We ran r2SCAN-L on Hg3Zn3Se5Te (P3m1) and found that its average volume per atom is 27.6 A^3/atom.

We ran PET-OMAD-S+D3(BJ) (machine-learned potential) on NS2O (P-1) and found that its lowest optical phonon frequency at Γ (imaginary shown as negative) is 41.04 cm⁻¹.

When NiAs-type CrS (in the NbS lattice) is calculated with DFT-PBEsol (remark: without LO-TO splitting), the highest Γ-point phonon frequency is 251 cm⁻¹.

We ran hybrid DFT (HSE06) on LaNi2P2 (I4/mmm) ((001) biaxial strain, ε = -1%) and found that its near-Fermi-level density of states (DOS, window half-width ≈ 0.2 eV) is 0.423 states/eV per atom.

When SrCa2TeO6 (R-3) is calculated with r2SCAN+D4, the static εr is 11.3.

When LaAlSeS (Pm) is calculated with hybrid DFT (HSE06), the highest zone-center phonon frequency of the computed cell is 346.2 cm⁻¹ and the ΔH_mix relative to LaAlSe2 (Pm) and LaAlS2 (Pm) is 31.51 meV per atom.

When LaMgNi2Ga2 (P-3m1) (pressure: 9 GPa) is calculated with DFT-PBEsol, the lowest optical phonon frequency at Γ (imaginary shown as negative) is 94.07 cm⁻¹.

We ran DFT-PBEsol on Ti3Cu2 (I4/mmm) (remark: without LO-TO splitting) and found that its highest Γ-point phonon frequency is 298 cm⁻¹.

We ran r2SCAN+D3(BJ)-ATM on Ti4Ta4Se3S (I4mm) and found that its near-Fermi-level density of states (DOS, window half-width ≈ 0.4 eV) is 0.536 states/eV per atom and its ΔH_mix relative to TiTaSe (P4/nmm) and TiTaS (P4/nmm) is 2.656 meV per atom.

When thortveitite-type Co2As2O7 (pressure: 10 GPa) is calculated with DFT (r2SCAN), the net magnetic moment μ is 0.55 μB/atom.

When ordered Hf0.5Zr0.5Ag (P4mm) is calculated with DFT-PBEsol, the elastic stiffness coefficient c13 is 105.7 GPa, the elastic stiffness coefficient c33 is 168.4 GPa, the elastic stiffness coefficient c44 is 81.90 GPa, the ħω_p (directional average) is 4.518 eV, the in-plane Drude plasma frequency is 4.682 eV and the unscreened plasma frequency along c is 4.172 eV.

We ran MACE-MPA-0 (machine-learned potential) on Fe2CoNiPd4P4 (I-42m) ([100], [001] shear strain component = +2.25%) (remark: without LO-TO splitting) and found that its highest Γ-point phonon frequency is 393 cm⁻¹.